First-principles data

Calculations on BaTiO3(110) [P4mm] (distorted by relaxation) deposited on 1L-WSe2 with r²SCAN+rVV10 (remark: an idealized interface; this method failed its lab check) yield an inverse interfacial capacitance density in the optical limit of 11.2 m²/F and an interface contribution to EOT (frozen ions) of 3.9 Å.
Calculations on Ta2O5(100) [C2/c] deposited on Ir(111) [Fm-3m] with r²SCAN+rVV10 (remark: an idealized interface; this method failed its lab check) yield an inverse interfacial capacitance density in the optical limit of -0.9 m²/F and an interface contribution to EOT (frozen ions) of -0.3 Å.
With r²SCAN+rVV10, we obtain for SiO2(101) [P4_12_12] deposited on Co(0001) [P6_3/mmc] (remark: an idealized interface; this method failed its lab check) an inverse interfacial capacitance density in the optical limit of -2.0 m²/F and an interface contribution to EOT (frozen ions) of -0.7 Å.
With r²SCAN+rVV10, we obtain for SrF2(110) [Fm-3m] deposited on FeCo(110) [Pm-3m] (remark: an idealized interface; this method failed its lab check) an inverse interfacial capacitance density in the optical limit of -0.3 m²/F and an interface contribution to EOT (frozen ions) of -0.1 Å.
With r²SCAN+rVV10, we obtain for P41212 SiO2(100) on Im-3m Fe(110) (remark: an idealized interface; this method failed its lab check) an inverse interfacial capacitance density in the optical limit of -1.6 m²/F and an interface contribution to EOT (frozen ions) of -0.6 Å.
Calculations on BaF2(111) [Fm-3m] deposited on Al(111) [Fm-3m] with r²SCAN+rVV10 (remark: an idealized interface; this method failed its lab check) yield an inverse interfacial capacitance density in the optical limit of -1.4 m²/F and an interface contribution to EOT (frozen ions) of -0.5 Å.
Calculations on ZrO2(111) [Fm-3m] (distorted by relaxation) deposited on graphene with r²SCAN+rVV10 (remark: an idealized interface; this method failed its lab check) yield an inverse interfacial capacitance density in the optical limit of 12.1 m²/F and an interface contribution to EOT (frozen ions) of 4.2 Å.
Calculations on MgO(100) [Fm-3m] deposited on Pd(100) [Fm-3m] with r²SCAN+rVV10 (remark: an idealized interface; this method failed its lab check) yield an inverse interfacial capacitance density in the optical limit of -1.3 m²/F and an interface contribution to EOT (frozen ions) of -0.5 Å.